{"formula": "InAlP2 (P-4m2) with O on 1.56% of the P sites (3.4×10²⁰ cm⁻³)", "case": "ordered alloy, periodic array of neutral dopants, at the undoped r2SCAN lattice, no spin-orbit coupling", "xc": "LAK on r2SCAN geometries", "remark": "not checked against measurements", "theoretical mean energy of the lowest majority-spin impurity band in the gap above the valence band edge [eV]": 0.51, "theoretical E_min(IB, majority spin) − E_VBM for the lowest in-gap impurity band [eV]": 0.34, "theoretical top of the lowest majority-spin impurity band in the gap above the valence band edge [eV]": 0.57, "fractional occupation of the lowest-energy majority-spin impurity band in the gap [%]": 100, "share on O of the lowest majority-spin impurity band in the gap [%]": 12, "O neighbor projection of the lowest majority-spin in-gap impurity band [%]": 41}